ordered Mg0.5Hg0.5S0.75Se0.25 (C2/m, no. 12) by SevenNet-0 (machine-learned potential) -> formation energy -0.68 eV/atom
beta1-Cu3Al by r²SCAN -> density of states within about 0.2 eV of the Fermi level 0.254 states/eV per atom, mean Fermi velocity 12.30 10⁵ m/s